Calculations on the band of the rock of CH3 bonded to C (mixed with the rock of CH3 bonded to N; rock of CH2 bonded to C and N; the highest in wavenumber of 4 such; one mode per cell) at the reacting site after the step Hf(NEtMe)4 → Hf(NEtMe)3* + NEtMe* on bare Si(100), with buckled dimers (p(2×2)) (1.2 nm² cell) with rev-vdW-DF2 (remark: not checked against measurements; the product may have lower forms) yield an IR band intensity per simulation cell (electric field along the surface normal) of 1.2 km/mol.
Calculations on the band of the bend of OH bonded to Si (mixed with the Si-O stretch of OH bonded to Si; one mode per cell) at the reacting site after the step O-H* + O-SiCl3* → (O)2SiCl2* + HCl (earlier: SiCl4 binds at O-H and loses Cl as HCl) on amorphous SiO2 with 4.1 OH/nm² (1.5 nm² cell) with rev-vdW-DF2 (remark: not checked against measurements; one small patch, and a learned potential made the glass; the product may have lower forms) yield an IR band intensity per simulation cell (electric field along the surface normal) of 7.0 km/mol.